At the OFR2 level, Lu3PtRu2 in #123 (remark: doubtful: it includes the strain energy of another functional's geometry) shows a formation energy of -0.74 eV per atom.